Mo(N(CH3)2)4 adsorbed on Mo(110) precovered with 24.0 B per nm², A = 1.75 nm² | rev-vdW-DF2 (remark: the search may have missed a lower arrangement of the layer) | shortest Mo-B distance (adsorbate Mo, surface B) 2.26 Å | shortest N-B distance (adsorbate N, surface B) 1.53 Å | longest Mo-N bond length in the adsorbate 2.29 Å | longest C-N bond length in the adsorbate 1.48 Å